DFT-r2SCAN gives CoCu3Au4In4 (No. 10) an average distance between Cu and its 10 nearest neighbours of 2.687 angstrom and an average distance between Co and its 10 nearest neighbours of 2.666 angstrom.